Computed values

Compound	Symmetry	Theory	Remark	Result
Na2Cu4S3	C2/m	r2SCAN meta-GGA	-	elastic constant (C11) 69.1 GPa; elastic constant (C12) 39.2 GPa; elastic constant (C13) 40.9 GPa; elastic constant (C22) 125 GPa; elastic constant (C23) 32.3 GPa; elastic constant (C33) 94.2 GPa
Ca$_2$N$_8$Si$_5$	Cc, no. 9	r2SCAN meta-GGA	-	elastic constant (C44) 109 GPa; elastic constant (C55) 107 GPa; elastic constant (C66) 79.0 GPa; elastic constant (C15) 5.5 GPa; elastic constant (C25) -0.9 GPa; elastic constant (C35) -20.0 GPa
C$_3$H$_5$CuIN$_3$S	P2$_1$/c, no. 14	r²SCAN+rVV10	-	elastic constant (C44) 0.8 GPa; elastic constant (C55) 8.4 GPa; elastic constant (C66) 14.2 GPa; elastic constant (C15) -1.5 GPa; elastic constant (C25) 1.8 GPa; elastic constant (C35) -7.9 GPa
CuRh$_2$Zn$_3$	Cmmm, no. 65	r2SCAN meta-GGA	-	elastic constant (C11) 287 GPa; elastic constant (C12) 91.9 GPa; elastic constant (C13) 155 GPa; elastic constant (C22) 269 GPa; elastic constant (C23) 139 GPa; elastic constant (C33) 219 GPa
BiPtY$_4$	P2$_1$/m, no. 11	r2SCAN meta-GGA	-	elastic constant (C44) 36.7 GPa; elastic constant (C55) 34.8 GPa; elastic constant (C66) 12.4 GPa; elastic constant (C15) -17.0 GPa; elastic constant (C25) -1.1 GPa; elastic constant (C35) 6.8 GPa
Ga$_5$In$_4$Zn	C2, no. 5	r2SCAN meta-GGA	-	elastic constant (C11) 73.2 GPa; elastic constant (C12) 33.6 GPa; elastic constant (C13) 45.4 GPa; elastic constant (C22) 87.5 GPa; elastic constant (C23) 35.7 GPa; elastic constant (C33) 64.9 GPa
IrMnP	Pnma, no. 62	r2SCAN meta-GGA	-	elastic constant (C44) 58.2 GPa; elastic constant (C55) 73.6 GPa; elastic constant (C66) 36.0 GPa
Ba$_2$S$_7$Si$_2$Zn	C2/c, no. 15	r²SCAN+rVV10	-	elastic constant (C46) -2.8 GPa
LiNdO$_{12}$P$_4$	C2/c, no. 15	r2SCAN meta-GGA	-	elastic constant (C11) 125 GPa; elastic constant (C12) 14.7 GPa; elastic constant (C13) 38.1 GPa; elastic constant (C22) 130 GPa; elastic constant (C23) 36.2 GPa; elastic constant (C33) 112 GPa
Ir$_3$Si$_5$	P2$_1$/c, no. 14	r2SCAN meta-GGA	-	elastic constant (C44) 129 GPa; elastic constant (C55) 119 GPa; elastic constant (C66) 99.8 GPa; elastic constant (C15) -21.8 GPa; elastic constant (C25) -11.9 GPa; elastic constant (C35) 2.7 GPa
Ga$_2$Ir$_2$RhSnY$_3$	Amm2, no. 38	r2SCAN meta-GGA	-	elastic constant (C11) 151 GPa; elastic constant (C12) 107 GPa; elastic constant (C13) 114 GPa; elastic constant (C22) 162 GPa; elastic constant (C23) 99.6 GPa; elastic constant (C33) 165 GPa
stage-1 C$_6$Eu	-	r2SCAN meta-GGA	-	elastic constant (C11) 718 GPa; elastic constant (C12) 85.9 GPa; elastic constant (C13) 36.8 GPa; elastic constant (C33) 131 GPa; elastic constant (C44) 24.5 GPa
Mg$_6$SrY	Amm2, no. 38	r2SCAN meta-GGA	-	elastic constant (C11) 76.1 GPa; elastic constant (C12) 20.8 GPa; elastic constant (C13) 14.2 GPa; elastic constant (C22) 38.5 GPa; elastic constant (C23) 38.2 GPa; elastic constant (C33) 49.7 GPa
Ge$_2$Si$_2$Ti$_5$	Cmce, no. 64	r2SCAN meta-GGA	elastically unstable	elastic constant (C44) 67.0 GPa; elastic constant (C55) 67.7 GPa; elastic constant (C66) -41.4 GPa
BiK$_3$O$_4$	P$\bar{1}$, no. 2	r2SCAN meta-GGA	-	elastic constant (C24) 1.5 GPa; elastic constant (C25) 1.8 GPa; elastic constant (C26) 1.7 GPa; elastic constant (C34) 3.0 GPa; elastic constant (C35) 8.4 GPa; elastic constant (C36) -1.8 GPa
CuF$_4$Ni	P2$_1$/c, no. 14	r²SCAN+U	-	elastic constant (C11) 180 GPa; elastic constant (C12) 109 GPa; elastic constant (C13) 87.0 GPa; elastic constant (C22) 137 GPa; elastic constant (C23) 87.0 GPa; elastic constant (C33) 160 GPa
LaZn4Si3	P4/mmm	r2SCAN meta-GGA	-	elastic constant (C11) 128 GPa; elastic constant (C12) 72.0 GPa; elastic constant (C13) 55.4 GPa; elastic constant (C33) 161 GPa; elastic constant (C44) 73.9 GPa; elastic constant (C66) 43.4 GPa
Ag$_2$BaGeS$_4$	I222, no. 23	r2SCAN meta-GGA	-	elastic constant (C44) 16.8 GPa; elastic constant (C55) 18.6 GPa; elastic constant (C66) 23.5 GPa
Al$_8$IrPd$_2$	C2/m, no. 12	r2SCAN meta-GGA	-	elastic constant (C11) 228 GPa; elastic constant (C12) 71.4 GPa; elastic constant (C13) 85.6 GPa; elastic constant (C22) 216 GPa; elastic constant (C23) 115 GPa; elastic constant (C33) 178 GPa
BBi$_3$S$_6$	Cmc2$_1$, no. 36	r2SCAN meta-GGA	-	elastic constant (C11) 90.5 GPa; elastic constant (C12) 25.7 GPa; elastic constant (C13) 58.7 GPa; elastic constant (C22) 67.9 GPa; elastic constant (C23) 49.4 GPa; elastic constant (C33) 93.7 GPa
Nb$_2$O$_{12}$SSi$_2$	Cc, no. 9	r2SCAN meta-GGA	-	elastic constant (C44) 43.9 GPa; elastic constant (C55) 46.4 GPa; elastic constant (C66) 52.3 GPa; elastic constant (C15) -3.2 GPa; elastic constant (C25) -14.9 GPa; elastic constant (C35) -10.0 GPa
MgMnSn$_4$	I4/mcm, no. 140	r2SCAN meta-GGA	-	elastic constant (C11) 97.4 GPa; elastic constant (C12) 29.3 GPa; elastic constant (C13) 29.0 GPa; elastic constant (C33) 92.4 GPa; elastic constant (C44) 21.9 GPa; elastic constant (C66) 26.5 GPa
Al$_2$Ni$_4$ScTa	P4/mmm, no. 123	r2SCAN meta-GGA	-	elastic constant (C11) 289 GPa; elastic constant (C12) 85.4 GPa; elastic constant (C13) 131 GPa; elastic constant (C33) 228 GPa; elastic constant (C44) 72.6 GPa; elastic constant (C66) 43.0 GPa
Ba$_2$GaPt$_6$Sb	C2/m, no. 12	r2SCAN meta-GGA	-	elastic constant (C11) 141 GPa; elastic constant (C12) 78.2 GPa; elastic constant (C13) 77.7 GPa; elastic constant (C22) 147 GPa; elastic constant (C23) 70.7 GPa; elastic constant (C33) 155 GPa
CoGeMg	P4/nmm, no. 129	r2SCAN meta-GGA	-	elastic constant (C11) 174 GPa; elastic constant (C12) 45.2 GPa; elastic constant (C13) 47.9 GPa; elastic constant (C33) 167 GPa; elastic constant (C44) 42.6 GPa; elastic constant (C66) 84.2 GPa
Mn$_{12}$P$_7$Yb$_2$	P$\bar{6}$, no. 174	r2SCAN meta-GGA	-	elastic constant (C11) 184 GPa; elastic constant (C12) 32.8 GPa; elastic constant (C13) 36.8 GPa; elastic constant (C33) 150 GPa; elastic constant (C44) 78.3 GPa
HO$_5$Rb$_5$Si	C2/m, no. 12	r2SCAN meta-GGA	-	elastic constant (C46) 0.0 GPa
CsCl-type PbTe	-	r²SCAN+rVV10	-	elastic constant (C11) 66.5 GPa; elastic constant (C12) 36.5 GPa; elastic constant (C44) 11.6 GPa
Ge$_2$S$_5$	P$\bar{1}$, no. 2	r²SCAN+rVV10	-	elastic constant (C24) 2.7 GPa; elastic constant (C25) 2.4 GPa; elastic constant (C26) 2.2 GPa; elastic constant (C34) -1.1 GPa; elastic constant (C35) 1.5 GPa; elastic constant (C36) -1.2 GPa
Y2Ni3PdGa4	P-4m2	r2SCAN meta-GGA	-	elastic constant (C11) 151 GPa; elastic constant (C12) 101 GPa; elastic constant (C13) 109 GPa; elastic constant (C33) 160 GPa; elastic constant (C44) 55.9 GPa; elastic constant (C66) 44.6 GPa
ReTe$_2$	P$\bar{1}$, no. 2	r²SCAN+rVV10	-	elastic constant (C24) 0.5 GPa; elastic constant (C25) -0.4 GPa; elastic constant (C26) -3.9 GPa; elastic constant (C34) 0.0 GPa; elastic constant (C35) -0.3 GPa; elastic constant (C36) -0.2 GPa
La2CuPtO6	P21/c	r2SCAN meta-GGA	elastically unstable	elastic constant (C46) -5.2 GPa